First-principles data

According to HSE06 on r²SCAN geometries, substitutional S on the C site at the Si core of the basal 90° Shockley partial dislocation in hexagonal SiC [No. 186] (4H polytype, Burgers vector 1/3⟨1-100⟩, line along ⟨11-20⟩, glide plane (0001), core structure: glide set, with the single-period reconstruction, one defect per 12.3 Å of line) (remark: not checked against measurements) has a thermodynamically stable defect charge state at the core, midgap Fermi level of 2 e, a thermodynamically stable defect charge state in bulk, midgap Fermi level of 2 e, an ε(+2/+1) − E_VBM in the bulk of 2.59 eV and an ε(+1/0) − E_VBM in the bulk of 2.80 eV.
According to HSE06 on r²SCAN geometries, As-site Bi at the 30° Ga-core Shockley partial in cubic GaAs [No. 216] (Burgers vector 1/6⟨112⟩, line along ⟨110⟩, glide plane (111), core structure: glide set, with its core atoms paired along the line, one defect per 16.0 Å of line) (remark: not checked against measurements) has a thermodynamically stable defect charge state at the core, midgap Fermi level of 0.00 e and a thermodynamically stable defect charge state in bulk, midgap Fermi level of 0.00 e.